| formula | symmetry | case | theory | remark | result |
|---|---|---|---|---|---|
| w-AlN | - | nitrogen-germanium pair (Nᵢ–Ge_Al), most favourable atomic arrangement for each defect charge | DFT-HSE06 | not checked against measurements | defect level E(+1/0) − Ev, hydrostatic strain with ΔV/V₀ = -1.5% 1.885 eV; defect level E(+1/0) − Ev, hydrostatic strain with ΔV/V₀ = +1.5% 1.936 eV; thermodynamic transition level ε(+1/0) relative to the valence band maximum under -2% biaxial strain in the (001) plane 1.937 eV; thermodynamic transition level ε(+1/0) relative to the valence band maximum under +2% biaxial strain in the (001) plane 1.821 eV; defect level E(+1/0) − Ev in the most stable orientation, uniaxially stressed along [100] to -1% strain 1.906 eV; defect level E(+1/0) − Ev in the most stable orientation, uniaxially stressed along [100] to +1% strain 1.884 eV |
| c-Si | - | tin-nitrogen pair (Sn_Si–N_Si), most favourable atomic arrangement for each defect charge | DFT-HSE06 | - | defect level E(+1/0) − Ev, hydrostatic strain with ΔV/V₀ = -1.5% 0.704 eV; defect level E(+1/0) − Ev, hydrostatic strain with ΔV/V₀ = +1.5% 0.676 eV; charge transition level ε(+1/0) relative to the VBM at -2% biaxial strain in the (001) plane, most favorable defect orientation 0.590 eV; charge transition level ε(+1/0) relative to the VBM at +2% biaxial strain in the (001) plane, most favorable defect orientation 0.479 eV; defect level E(+1/0) − Ev in the most stable orientation, uniaxially stressed along [110] to -1% strain 0.591 eV; defect level E(+1/0) − Ev in the most stable orientation, uniaxially stressed along [110] to +1% strain 0.609 eV |
| 3C-SiC | - | boron-on-carbon substitution, most favourable atomic arrangement for each defect charge | DFT-HSE06 | the spin is unsure; not checked against measurements | defect level E(+1/0) − Ev, hydrostatic strain with ΔV/V₀ = -1.5% 0.177 eV; defect level E(+1/0) − Ev, hydrostatic strain with ΔV/V₀ = +1.5% 0.169 eV; charge transition level ε(+1/0) relative to the VBM at -2% biaxial strain in the (001) plane, most favorable defect orientation 0.179 eV; defect level E(+1/0) − Ev in the most stable orientation, uniaxially stressed along [110] to +1% strain 0.152 eV |
| β-Si₃N₄ | - | vacancy-silicon pair (v_N–Si_N), most favourable atomic arrangement for each defect charge | DFT-HSE06 | the supercell may bias an open shell's anisotropy; its two charges lie on unlike sites or axes; not checked against measurements | defect level E(+1/0) − Ev, hydrostatic strain with ΔV/V₀ = -1.5% 1.884 eV; defect level E(+1/0) − Ev, hydrostatic strain with ΔV/V₀ = +1.5% 1.820 eV; thermodynamic transition level ε(+1/0) relative to the valence band maximum under -2% biaxial strain in the (001) plane 1.554 eV; thermodynamic transition level ε(+1/0) relative to the valence band maximum under +2% biaxial strain in the (001) plane 2.158 eV; defect level E(+1/0) − Ev in the most stable orientation, uniaxially stressed along [100] to -1% strain 1.672 eV; defect level E(+1/0) − Ev in the most stable orientation, uniaxially stressed along [100] to +1% strain 1.669 eV |
| monoclinic HfO₂ | - | missing oxygen atom, most favourable atomic arrangement for each defect charge | DFT-HSE06 | the supercell may bias an open shell's anisotropy; not checked against measurements | defect level E(+2/+1) − Ev, hydrostatic strain with ΔV/V₀ = -1.5% 3.613 eV; defect level E(+2/+1) − Ev, hydrostatic strain with ΔV/V₀ = +1.5% 3.694 eV; thermodynamic transition level ε(+2/+1) relative to the valence band maximum under -2% biaxial strain in the (001) plane 3.677 eV; thermodynamic transition level ε(+2/+1) relative to the valence band maximum under +2% biaxial strain in the (001) plane 3.687 eV; Fermi level above EV at which the stable charge state changes between +2 and +1, at -1% strain under uniaxial stress along [100] 3.658 eV; Fermi level above EV at which the stable charge state changes between +2 and +1, at +1% strain under uniaxial stress along [100] 3.640 eV |
| wurtzite GaN | P6₃mc | fluorine-magnesium pair (Fᵢ–Mg_Ga), most favourable atomic arrangement for each defect charge | DFT-HSE06 | not checked against measurements | defect level E(-1/-2) − Ev, hydrostatic strain with ΔV/V₀ = -1.5% 1.385 eV; defect level E(-1/-2) − Ev, hydrostatic strain with ΔV/V₀ = +1.5% 1.404 eV; thermodynamic transition level ε(-1/-2) relative to the valence band maximum under -2% biaxial strain in the (001) plane 1.374 eV; thermodynamic transition level ε(-1/-2) relative to the valence band maximum under +2% biaxial strain in the (001) plane 1.268 eV; defect level E(-1/-2) − Ev in the most stable orientation, uniaxially stressed along [100] to -1% strain 1.360 eV; defect level E(-1/-2) − Ev in the most stable orientation, uniaxially stressed along [100] to +1% strain 1.370 eV |